Task: estimate the DFT-r2SCAN result for As4CrPd3Sr2 [P-4m2].
Answer: net magnetic moment μ 0.00 μ_B/atom

Q: What does r2SCAN+rVV10 shifted to the HSE06 gap give for Br3La3N2 [Cmcm]?
A: The n_a(589 nm) is 2.37, the index of refraction along b at a wavelength of 589 nm is 2.33 and the refractive index along the c axis at 589 nm is 2.49.

Task: estimate the r2SCAN+rVV10 result for C14H12ClCuN2O4 [C2/c].
Answer: effective mass of electrons 4.10 m0

Task: estimate the DFT-r2SCAN result for Mo14NbTa [Cmmm].
Answer: imaginary part of the dielectric constant due to interband transitions at 0.5 eV 31, imaginary part of the dielectric constant due to interband transitions at 0.75 eV 24, imaginary part of the dielectric constant due to interband transitions at 1 eV 26, imaginary part of the dielectric constant due to interband transitions at 1.25 eV 30, imaginary part of the dielectric constant due to interband transitions at 1.5 eV 32 and imaginary part of the dielectric constant due to interband transitions at 2 eV 29

Q: What does r2SCAN+U+rVV10 give for Fe2I8Y [C2/m]?
A: The enthalpy of formation is -0.68 eV per atom.

Task: estimate the DFT-r2SCAN result for Hf2IrSi2 [P4/mbm] (remark: metallic, and in good metals electrons carry most of the heat).
Answer: ratio of bulk to shear moduli (K/G) 1.64, longitudinal elastic wave velocity (v_l) 5.37 km s⁻¹, transverse acoustic velocity 3.12 km s⁻¹, Debye sound velocity v_D 3.46 km s⁻¹, T_Debye 407 K and amorphous limit of the lattice thermal conductivity 1.0 W m⁻¹ K⁻¹

Task: estimate the DFT-r2SCAN result for B6CaMn2 [Immm].
Answer: minimum B–B interatomic distance 1.75 Å, distance between the nearest manganese and boron atoms 2.12 Å and distance between the nearest calcium and boron atoms 2.83 Å

Task: estimate the r2SCAN+rVV10 result for GdH2NO5 [P21].
Answer: EFG V_zz (Gd) 8.76 ×10²¹ V/m², Gd-site field-gradient asymmetry parameter 0.98, abs(C_Q) for Gd 269 MHz, highest NQR transition frequency for Gd 155 MHz, EFG V_zz (N) -0.82 ×10²¹ V/m² and N-site field-gradient asymmetry parameter 0.89

Q: What does DFT-r2SCAN give for Ge2Ta3 [P4/mbm]?
A: The ω_p is 3.92 eV, the square root of the mean-square Fermi velocity is 4.29 ×10⁵ m/s, the product of electrical resistivity ρ and carrier mean free path λ is 15.3 ×10⁻¹⁶ Ω m², the minimum unscreened plasma frequency is 3.02 eV, the ω_p,max is 4.30 eV and the figure of merit ρλ along the optimal transport axis is 13.5 ×10⁻¹⁶ Ω m².

Q: What does DFT-r2SCAN give for Ba2F8KLa [I-4m2]?
A: The E_hull is 12 meV/atom, the atomization energy per atom is 5.42 eV per atom and the mass per unit volume is 4.52 g/cc.

Task: estimate the DFT-r2SCAN result for CaAgIrF6 [P-31c].
Answer: hole effective mass in the ab plane 8.4 m0 and hole effective mass along the c axis 6.9 m0

Q: What does DFT-r2SCAN give for K2N2O5 [P1]?
A: The effective mass of electrons is 7.10 m0.